Within DFT (PBEsol), CaYIr4 (F-43m) (+3% biaxial strain in the (001) plane, other dimensions held) (remark: without LO-TO splitting) is found to have a highest Γ-point phonon frequency of 213 cm⁻¹. Within HSE03, Al3Pd2Sc (P6/mmm, No. 191) is found to have a cell volume per atom of 16.7 Å³/atom. ScLiC (F-43m, No. 216) (+2% [111] uniaxial strain) was studied in DFT-LDA, where its calculated bandgap equals 0.88 eV. Rh9VTi2 (P-3m1, No. 164) was studied in DFT-LDA (remark: doubtful: it includes the strain energy of another functional's geometry), where its alloy formation enthalpy from the Pm-3m parent compounds TiRh3 and VRh3 equals -7.481 meV atom⁻¹. rhombohedral antimony(III) telluride (uniaxial ε_[1-100] = +1.6%, ε⊥ = 0) was studied in r2SCAN0+SOC, where its calculated minimum direct band gap equals 0.563 eV. Within r2SCAN meta-GGA, ordered Cs0.5Rb0.5SnF3 (Amm2, No. 38) is found to have a hole eff. mass (directional harmonic avg.) of 0.904 m_e. Ga2AlP3Ge3S3 (P31m, No. 157) was studied in r2SCAN+D3(BJ), where its hole eff. mass (directional harmonic avg.) equals 0.397 m_e, its largest normal-mode wavenumber at the simulation cell's Brillouin-zone center equals 434.4 cm⁻¹ and its alloy formation enthalpy from the P3m1 parent compounds AlPGeS and GaPGeS equals -2.593 meV atom⁻¹. AuLa2Ge (Fm-3m, No. 225) (with the lattice vectors of La2ZnGe) was studied in HSE06 hybrid DFT, where its calculated bandgap equals 0.00 eV. Within r2SCAN meta-GGA, ZrCuGe (I4/mmm, No. 139) (remark: doubtful) is found to have a free-carrier plasma energy averaged over all directions of 4.102 eV, an unscreened plasma energy in the basal plane of 4.294 eV, a ħω_p,c of 3.688 eV and a ρ × λ parallel to the c axis of 22.64 10⁻¹⁶ Ω m². MnHf2N (Cmcm, No. 63) was studied in HSE06 hybrid DFT, where its formation energy from the elements equals -0.90 eV atom⁻¹. Within r2SCAN meta-GGA, ZnPd3 (I4/mmm, No. 139) is found to have a cell volume per atom of 14.5 Å³/atom. Within HSE06+D3(BJ), Ti2PSe2 (C2/m, No. 12) is found to have a calculated bandgap of 0.00 eV.